DFT results

Within r2SCAN+rVV10, H2O on β-Si3N4(0001) with 6.0 F and 6.0 NH per nm² (0.67 intact molecules per nm²) is found to have a Bader net charge on the adsorbed molecule or its fragments of 0.03 e and a vacuum level shift ΔE_vac due to adsorption of -0.36 eV.

HfI4 adsorbed on fluorinated α-Al2O3(0001), with 15.3 bridging F per nm² (coverage 0.73 per nm², intact) was studied in RPBE-D3//r2SCAN+rVV10 (remark: not checked against measurements), where its energy of adsorption, negative when adsorption is favorable equals -0.54 eV.

An Al atom (in C2H8AlHfO3; bonded to 2 O and 2 C) of the adsorbed product of the step Hf-O-H* + AlMe3 → Hf-O-AlMe2* + CH4 (earlier: HfCl4 binds at O-H and loses Cl as HCl, then H2O replaces the grafted group's Cl with OH, releasing HCl (three times)) on α-cristobalite SiO2(101) with 4.9 single silanols per nm² (coverage 0.61 per nm²) was studied in PBEsol ΔSCF on r2SCAN+rVV10 geometries (remark: not checked against measurements; the product may have lower forms), where its Al 2p3/2 core-level shift vs. Al bonded to 3 C in gas-phase Al(CH3)3 equals -0.58 eV.

Within HSE06 on r2SCAN geometries, an O atom (bonded to 2 Ga and 1 Zn; 3.46 Å from the defect) at interstitial H (charge -1; as a hydroxyl; nearest metals Ga at 2.3 Å, Zn at 2.5 Å, Zn at 2.8 Å, Zn at 2.9 Å and Zn at 3.0 Å) in amorphous oxide of Ga and Zn in the atomic ratio 1:1 (remark: such values missed their lab check; a learned potential made the glass; metals trap two of the electrons, and in HSE06 such forms are almost never as stable as charge +1; includes a lasting rearrangement of the glass; the sign means little, as η is near 1) is found to have a ¹⁷O QCC (C_Q) of 4.59 MHz.

the gas-phase ion-pair formation e⁻ + MoCp2Br2 → MoCp2Br⁺ + Br⁻ + e⁻ was studied in ωB97M-V//ωB97X-D3(BJ) (remark: not checked against measurements; a ground state's spin is unsure), where its thermodynamic threshold energy at 0 K equals 5.36 eV.

Within r2SCAN, an In atom (neighbours O at 2.15, 2.18, 2.20, 2.23 and 2.33 Å; H at 1.84 Å; nearest metal In at 3.15 Å; 1.84 Å from the defect) at interstitial H (charge -1; as H on metal; nearest metals In at 1.8 Å, In at 2.3 Å, Ga at 3.2 Å, Zn at 3.5 Å and Ga at 3.5 Å) in reduced-density amorphous InGaZnO4 (ρ = 5.53 g cm⁻³) (remark: not checked against measurements; a learned potential made the glass; usually not the lowest form at this charge; without the cell's charged background, about 0.2 eV higher per unit of positive charge; with the core hole its sign may differ) is found to have an initial-state indium 1s core-electron binding energy minus its mean value in the film without defects of -0.15 eV and an initial-state In 1s core-level shift (CLS) from the same atom's binding energy in the pristine structure of -0.57 eV.

An O atom (bonded to 2 In and 2 Zn; 2.43 Å from the defect) at interstitial H (charge -1; as H on metal; nearest metals Zn at 1.7 Å, In at 2.0 Å, Ga at 2.7 Å, In at 3.2 Å and In at 3.3 Å) in amorphous In-Ga-Zn-O (In:Ga:Zn = 2:1:1) was studied in HSE06 on r2SCAN geometries (remark: such values missed their lab check; a learned potential made the glass; usually not the lowest form at this charge), where its ¹⁷O QCC (C_Q) equals -3.17 MHz.

an interstitial W atom located within the sheet of suspended single-layer Janus 2H-WSSe was studied in r2SCAN+rVV10 (remark: the same atoms are lower as another defect; a charge between them is left out, and may be lower; such values missed their lab check), where its trap level E_t − E_v (2-/0) equals 2.09 eV, its trap depth E_c − E_t (2-/0) equals -0.24 eV and its ε(0/-2) − E_vac equals -3.57 eV.

Within r2SCAN+rVV10//rev-vdW-DF2, the reaction MoH* + H* → Mo* + H2* on Si-terminated hexagonal MoSi2(10-11) (remark: this method puts whole depositions too far uphill) is found to have a reaction energy for separately adsorbed reactants and products of 0.99 eV.

Within HSE06 on r2SCAN geometries, an O atom (neighbours Ga at 1.85 Å (which has 4 O), In at 2.04 Å (4 O), In at 2.14 Å (6 O); H at 2.26 Å; 2.26 Å from the defect) at interstitial H (charge -1; as H on metal; nearest metals Ga at 1.5 Å, In at 1.9 Å, In at 3.1 Å, Ga at 3.2 Å and Ga at 3.2 Å) in amorphous In-Ga oxide (In:Ga = 1:1) (remark: such values missed their lab check; a learned potential made the glass; usually not the lowest form at this charge) is found to have a ¹⁷O QCC (C_Q) of 3.55 MHz and a quadrupolar asymmetry of 0.87.

The etch step *HfF4 + *O + HF(g) + HF(g) → *HfF4-F + *O-H + HF(g) (HF splitting its H-F bond over HfF4 and O, with a second HF as the proton's relay) on a-HfO2 with 6.7 F/nm² (initial bond lengths at one Hf site: Hf–O 1.96, 2.03, 2.03 Å, Hf–F 2.16, 2.18, 2.25, 2.43 Å, cell area 1.19 nm²) was studied in HSE06-D3(BJ)//r2SCAN+rVV10 (remark: not checked against measurements; a barrierless path may exist; a higher saddle may lie on the way; one patch of a glass that a learned potential made; one site of one small amorphous model; the saddle covers only a later part of the step; the saddle may be that of another motion; the surface is metastable, as it has a lower form), where its reaction barrier with respect to the path's starting point equals 0.51 eV and its ΔE_TS (relative to the separated reactants) equals -1.54 eV.

Within LAK, LuNiP (P63/mmc) (r2SCAN structure) is found to have a product of bulk resistivity and electron mean free path for current along a, with constant mean free path of 16.4 ×10⁻¹⁶ Ω m², a ρλ along the c axis at constant λ of 15.9 ×10⁻¹⁶ Ω m² and a ratio λ/⟨σ⟩ of mean free path to direction-averaged conductivity (constant λ) of 16.2 ×10⁻¹⁶ Ω m².